Calculated properties

We ran GGA-PBEsol on Pd impurity in the Σ7 (0001) twist GB of hcp Ru (1.33 nm² per solute atom) (remark: the same calculation in r2SCAN missed its lab check) and found that its E_seg at the most favorable segregation site, relative to a substitutional site in bulk Ru (negative if bound) is -0.41 eV.